Within DFT-PBEsol, Y4NS3 in I4/mmm, tetragonal is found to have a resistivity at 300 K of 27.4 μΩ cm. Within DFT-PBEsol, BaCa2Mg intermetallic in Fm-3m, cubic (remark: doubtful: two programs disagree under PBEsol) is found to have a resistivity at 300 K of 44.7 μΩ cm.